First-principles data

r²SCAN predicts that gold (Au) has a unit-cell edge length a of 4.127 Å, a theoretical density of 18.61 g/cc, an average distance from each atom to its closest neighbor of 2.918 Å and a shortest interatomic distance d_min of 2.918 Å. Measurements on it find a = 4.07 Å (face-centered cubic, 293 K, printed as angstrom, possibly old kX scale) and a density of 19.3 g/cm³ (pure). GGA-PBEsol gives monoclinic Ta3SbO10 (space group Pm) a unit-cell edge length a of 5.287 Å, a cell length b of 3.537 Å and a cell parameter along the c axis of 12.42 Å.